First-principles data

Task: estimate the r2SCAN result for Ag3GeSe2S2 [C2] (at 300 K) (remark: metallic, and in good metals electrons carry most of the heat; the lattice part leaves out scattering by electrons, so may be too high).
Answer: lattice thermal conductivity along the a axis within a single 100 nm grain 0.59 W/(m·K), grain-interior phonon thermal conductivity parallel to b at 100 nm grain size 0.51 W/(m·K) and c-axis lattice thermal conductivity of a single 100 nm grain 0.53 W/(m·K)